First-principles data

crystal; symmetry; method; ⟨d⟩ from the Al site to its 12 NNs [Å]
Pd5Al; C2/m; r2SCAN meta-GGA; 2.741